compound & case & method & remark & result \\
\hline
H$_3$PO$_4$-induced Ge–Cl bond rupture in Ge(OH)$_3$-Cl in aqueous media & 3 further explicit waters, etchant at 1 mol/L, associative path & ωB97M-V/SMD//B3LYP-D4 & this method missed its lab check & ΔG$_{RC}$ relative to isolated reactants (T = 25 °C) 16.7 kJ mol⁻¹; Gibbs free energy of the first transition state (Ge-O bond formation) relative to the separated reactants at 25 °C 24.5 kJ mol⁻¹; Gibbs free energy of the first intermediate (adduct) relative to the separated reactants at 25 °C 11.5 kJ mol⁻¹; free energy of the hydrogen-transfer transition state TS2 with respect to the isolated reactants at 25 °C 26.9 kJ mol⁻¹; Gibbs energy ΔG of the 2nd intermediate (addition complex) relative to the infinitely separated reactants at 25 °C 15.6 kJ mol⁻¹; ΔG‡ for Ge-Cl cleavage with H transfer via TS3 measured from the separated reactants at 25 °C 25.0 kJ mol⁻¹ \\
aqueous-phase scission of the Si-C linkage by HF in the Si(CH$_3$)$_2$(OH)-CH$_3$ cluster representing a low-κ SiCOH dielectric & 3 further explicit waters, etchant at 1 mol/L, dissociative path & ωB97M-V/SMD//B3LYP-D4 & this method missed its lab check & ΔG$_{RC}$ relative to isolated reactants (T = 25 °C) 22.1 kJ mol⁻¹; Gibbs energy of the first transition state relative to the separated reactants (Si-C breaks and H transfer, 25 °C) 158.0 kJ/mol; Gibbs free energy of the intermediate (bond cleaved, nothing in its place) relative to the separated reactants at 25 °C 113.3 kJ mol⁻¹; free energy of the second transition state (formation of the Si–F bond) relative to the isolated reactants at 25 °C 137.9 kJ mol⁻¹; ΔG$_{PC}$ relative to isolated reactants (T = 25 °C) -101.4 kJ mol⁻¹ \\
the aqueous cleavage of the Ge-H bond of GeH(SiH3)(OH)-H (a cluster model of SiGe) by water & 3 further explicit waters, in pure water, direct path with no adduct & r²SCAN-D4/SMD//B3LYP-D4 & this method missed its lab check & ΔG$_{RC}$ relative to isolated reactants (T = 25 °C) 12.8 kJ mol⁻¹; Gibbs free energy of activation for Ge–O bond formation, Ge–H bond cleavage and 3 H transfers at 25 °C relative to the separated reactants 134.6 kJ mol⁻¹; ΔG$_{PC}$ relative to isolated reactants (T = 25 °C) -9.2 kJ mol⁻¹ \\
Mo–O bond cleavage in MoO$_2$(OH)-OMoO$_2$OH (a cluster model of MoO$_3$) by H$_2$PO$_4$⁻ in aqueous solution & 3 further explicit waters, etchant at 1 mol/L, a path on which the metal first binds the new group & r²SCAN-D4/SMD//B3LYP-D4 & this method missed its lab check; includes the metal's uptake of water; the metal may hold too few waters; forms with a further bridge, which can be much lower, were left out & ΔG$_{RC}$ relative to isolated reactants (T = 25 °C) -54.2 kJ mol⁻¹; first transition-state free energy with respect to infinitely separated reactants (molybdenum–oxygen bond formation and hydrogen transfer, 25 °C) -50.6 kJ mol⁻¹; ΔG(separated reactants → intermediate) at 25 °C, with the bond still intact and a new ligand other than water on the metal -54.0 kJ mol⁻¹; ΔG$_{PC}$ relative to isolated reactants (T = 25 °C) -45.2 kJ mol⁻¹ \\
the aqueous cleavage of the Si-O bond of Si(OSiH3)2(SiH3)-OSiH3 (a cluster model of silicon's native oxide) by OH⁻ & 3 further explicit waters, etchant at 1 mol/L, associative path & ωB97M-V/C-PCM//B3LYP-D4 & this method missed its lab check & ΔG$_{RC}$ relative to isolated reactants (T = 25 °C) 46.8 kJ mol⁻¹; Gibbs free energy of the first transition state (Si-O bond formation) relative to the separated reactants at 25 °C 40.5 kJ mol⁻¹; Gibbs free energy of the intermediate (adduct) relative to the separated reactants at 25 °C -3.2 kJ mol⁻¹; ΔG of TS2 vs. separated reactants (Si–O cleavage, 25 °C) 21.3 kJ mol⁻¹; ΔG$_{PC}$ relative to isolated reactants (T = 25 °C) -11.7 kJ mol⁻¹ \\
aqueous cleavage of the Ge-O bond of GeH2(GeH3)-OH (a cluster model of germanium) by F⁻ & 3 further explicit waters, etchant at 1 mol/L, associative path & LC-ωPBE-D3(BJ)/SMD//B3LYP-D4 & this method missed its lab check & ΔG$_{RC}$ relative to isolated reactants (T = 25 °C) 31.2 kJ mol⁻¹; Gibbs free energy of the intermediate (adduct) relative to the separated reactants at 25 °C 53.1 kJ mol⁻¹; ΔG$_{PC}$ relative to isolated reactants (T = 25 °C) 39.1 kJ mol⁻¹ \\
the aqueous cleavage of the Si-N bond of Si(OH)3-NH2 (a cluster model of silicon nitride) by water & 1 further explicit water, in pure water, associative path & ωB97M-V/SMD//B3LYP-D4 & this method missed its lab check & ΔG$_{RC}$ relative to isolated reactants (T = 25 °C) 13.6 kJ mol⁻¹; Gibbs free energy of the first transition state (Si-O bond formation and 2 H transfers) relative to the separated reactants at 25 °C 67.7 kJ mol⁻¹; Gibbs free energy of the intermediate (adduct) relative to the separated reactants at 25 °C -6.4 kJ mol⁻¹; ΔG of TS2 vs. separated reactants (Si–N cleavage, 25 °C) 1.3 kJ mol⁻¹; ΔG$_{PC}$ relative to isolated reactants (T = 25 °C) -35.0 kJ mol⁻¹ \\
the aqueous cleavage of the Si-N bond of Si(NH2)3-NHCH3 (a cluster model of SiCN) by HF with H3O⁺ & 3 further explicit waters, etchant at 1 mol/L, its parts already together, associative path & PBE0-D3(BJ)/SMD//B3LYP-D4 & this method missed its lab check & ΔG$_{RC}$ relative to isolated reactants (T = 25 °C) -61.3 kJ mol⁻¹; Gibbs free energy of the first transition state (Si-O bond formation) relative to the separated reactants at 25 °C -37.4 kJ mol⁻¹; Gibbs free energy of the first intermediate (adduct) relative to the separated reactants at 25 °C -82.4 kJ mol⁻¹; ΔG‡ of TS2 (3 H transfers) measured from the separated reactants at 25 °C -71.7 kJ mol⁻¹; Gibbs energy ΔG of the 2nd intermediate (addition complex) relative to the infinitely separated reactants at 25 °C -105.9 kJ mol⁻¹; TS3 Gibbs energy vs. free reactants (2 H transfers, 25 °C) -100.0 kJ mol⁻¹ \\
the aqueous cleavage of the Si-O bond of Si(OSiH3)2(OH)-OSiH3 (a cluster model of SiO2) by water & 3 further explicit waters, in pure water, associative path & r²SCAN-D4/SMD//B3LYP-D4 & this method missed its lab check & ΔG$_{RC}$ relative to isolated reactants (T = 25 °C) 12.9 kJ mol⁻¹; Gibbs free energy of the first transition state (Si-O bond formation) relative to the separated reactants at 25 °C 53.3 kJ mol⁻¹; Gibbs free energy of the first intermediate (adduct) relative to the separated reactants at 25 °C 48.7 kJ mol⁻¹; Gibbs energy ΔG of the 2nd intermediate (addition complex) relative to the infinitely separated reactants at 25 °C 69.9 kJ mol⁻¹; Gibbs free energy of the third intermediate (adduct) relative to the separated reactants at 25 °C 65.1 kJ mol⁻¹; ΔG$_{TS4}$ relative to the sum of the isolated reactants (Si-O scission, T = 25 °C) 72.4 kJ mol⁻¹ \\
aqueous-phase oxidation by peroxyacetic acid of the Si-Si bond in silicon modeled as a Si(OH)$_3$-SiH$_3$ cluster & 3 further explicit waters, etchant at 1 mol/L, multistep oxidation & ωB97M-V/SMD//B3LYP-D4 & this method missed its lab check & ΔG$_{RC}$ relative to isolated reactants (T = 25 °C) 14.1 kJ mol⁻¹; Gibbs free energy of the first transition state (Si-O bond formation) relative to the separated reactants at 25 °C 83.9 kJ mol⁻¹; Gibbs free energy of the intermediate (adduct) relative to the separated reactants at 25 °C 63.2 kJ mol⁻¹; Gibbs energy at 25 °C of the 2nd TS (forming bond Si–O, breaking bonds Si–Si and O–O) minus that of the separated reactants 76.9 kJ mol⁻¹; ΔG$_{PC}$ relative to isolated reactants (T = 25 °C) -541.2 kJ mol⁻¹ \\
wet-etch step in which H$_3$PO$_4$ in water breaks the Sn-O bond of the SnO$_2$ cluster model Sn(OH)$_3$-OSn(OH)$_3$ & 3 further explicit waters, etchant at 1 mol/L, a path on which the metal first binds the new group & ωB97M-V/C-PCM//B3LYP-D4 & this method missed its lab check; includes the metal's uptake of water; the metal may hold too few waters; forms with a further bridge, which can be much lower, were left out & ΔG$_{RC}$ relative to isolated reactants (T = 25 °C) -41.3 kJ mol⁻¹; first transition-state free energy with respect to infinitely separated reactants (tin–oxygen bond formation and hydrogen transfer, 25 °C) -33.0 kJ mol⁻¹; relative free energy ΔG of IM1 at 25 °C (bond still intact, new ligand other than water at the metal centre, separated reactants taken as zero) -41.3 kJ mol⁻¹; G$_{rel}$ of intermediate 2 after coordination of a new non-water ligand to the metal and before bond cleavage (25 °C, reference: separated reactants) -99.1 kJ mol⁻¹; ΔG$_{PC}$ relative to isolated reactants (T = 25 °C) -36.7 kJ mol⁻¹ \\
Hf(OH)$_3$–OHf(OH)$_3$ + H2O (aqueous Hf–O cleavage assisted by NH$_3$, HfO$_2$ cluster model) & 3 further explicit waters, etchant at 1 mol/L, hydrolysis & ωB97M-V/SMD//B3LYP-D4 & this method missed its lab check; includes the metal's uptake of water; the metal may hold too few waters; forms with a further bridge, which can be much lower, were left out & ΔG$_{RC}$ relative to isolated reactants (T = 25 °C) -129.0 kJ mol⁻¹; transition-state Gibbs energy with respect to the separated reactants (Hf–O scission, 25 °C) -70.2 kJ mol⁻¹; ΔG$_{PC}$ relative to isolated reactants (T = 25 °C) -73.1 kJ mol⁻¹ \\
the aqueous cleavage of the Sn-O bond of Sn(OH)3-OZn(OH)(H2O)2 (a cluster model of an oxide of In, Ga, Zn or Sn, such as IGZO or ITO) by OH⁻ & 3 further explicit waters, etchant at 1 mol/L, hydrolysis & ωB97M-V/SMD//B3LYP-D4 & this method missed its lab check; includes the metal's uptake of water; the metal may hold too few waters; forms with a further bridge, which can be much lower, were left out & ΔG$_{RC}$ relative to isolated reactants (T = 25 °C) -129.0 kJ mol⁻¹; transition-state Gibbs energy with respect to the separated reactants (Sn–O scission, 25 °C) -73.6 kJ mol⁻¹; ΔG$_{PC}$ relative to isolated reactants (T = 25 °C) -112.4 kJ mol⁻¹ \\
the aqueous cleavage of the In-O bond of In(OH)2(H2O)-OIn(OH)2(H2O) (a cluster model of In2O3) by HF2⁻ & 3 further explicit waters, etchant at 1 mol/L, a path on which the metal first binds the new group & PBE0-D3(BJ)/SMD//B3LYP-D4 & this method missed its lab check; includes the metal's uptake of water; the metal may hold too few waters; forms with a further bridge, which can be much lower, were left out & ΔG$_{RC}$ relative to isolated reactants (T = 25 °C) -26.5 kJ mol⁻¹; Gibbs free energy of the first transition state (In-F bond formation) relative to the separated reactants at 25 °C -18.9 kJ mol⁻¹; relative free energy ΔG of IM1 at 25 °C (bond still intact, new ligand other than water at the metal centre, separated reactants taken as zero) -52.5 kJ mol⁻¹; free energy of the second transition state (formation of the In–F bond) relative to the isolated reactants at 25 °C -32.3 kJ mol⁻¹; G$_{rel}$ of intermediate 2 after coordination of a new non-water ligand to the metal and before bond cleavage (25 °C, reference: separated reactants) -66.1 kJ mol⁻¹; Gibbs energy ΔG of the In–O bond-breaking transition state TS3 at 25 °C referenced to infinitely separated reactants -37.4 kJ mol⁻¹ \\
aqueous cleavage of the Si-O bond of Si(OSiH3)2(SiH3)-OSiH3 (a cluster model of silicon's native oxide) by HF & 3 further explicit waters, etchant at 1 mol/L, associative path & ωB97M-V/C-PCM//B3LYP-D4 & this method missed its lab check & ΔG$_{RC}$ relative to isolated reactants (T = 25 °C) 40.7 kJ mol⁻¹; Gibbs free energy of the first transition state (Si-F bond formation and 2 H transfers) relative to the separated reactants at 25 °C 71.7 kJ mol⁻¹; Gibbs free energy of the intermediate (adduct) relative to the separated reactants at 25 °C 63.3 kJ mol⁻¹; Gibbs free energy of TS2 (Si–O bond cleavage with H transfer) relative to the separated reactants at 25 °C 64.8 kJ mol⁻¹; ΔG$_{PC}$ relative to isolated reactants (T = 25 °C) 33.2 kJ mol⁻¹ \\
Si–Ge bond-breaking reaction with two HF in aqueous etching of SiGe, modeled by the SiH$_2$(GeH$_3$)-GeH$_3$ cluster & 3 further explicit waters, etchant at 1 mol/L, its parts already together, direct path with no adduct & PBE0-D3(BJ)/SMD//B3LYP-D4 & this method missed its lab check & ΔG$_{RC}$ relative to isolated reactants (T = 25 °C) 27.8 kJ mol⁻¹; Gibbs energy at 25 °C of the activated complex (formation of Si–F, rupture of Si–Ge, 5 hydrogen transfers) taking the separated reactants as zero 115.2 kJ mol⁻¹; ΔG$_{PC}$ relative to isolated reactants (T = 25 °C) -9.5 kJ mol⁻¹ \\